Formula	Space group	Theory	Formation energy [eV per atom]	measured
K₂Se₃	#36	HSEsol	-0.89	-
La₃CO₂I₃	#12	r2SCAN+rVV10	-2.38	-
Co₂Sb₅Te	#12	r²SCAN	-0.11	-
Ni₂CoCl₆	#162	PBE	-0.65	-
BaSr₂TiS₅	#140	r2SCAN+rVV10	-2.19	-
Li5CoO4	C2	r²SCAN	-1.80	-
KBaLaI6	P-31c	r²SCAN	-1.82	-
MgZrF6	Fm-3m	r2SCAN0	-4.09	-
RbLiHgCl₄	#82	HSEsol	-1.47	-
Ag₂S	#15	r2SCAN+D4	-0.07	Ag2S (β, acanthite, P21/c): formation enthalpy -7.6 kcal/mol, or -0.11 eV/atom
Li₂O₂	#58	r²SCAN	-1.49	Li2O2 (P63/mmc): formation enthalpy -634.3 kJ/mol (298.15 K)
CoVO₃	#33	r²SCAN	-2.04	-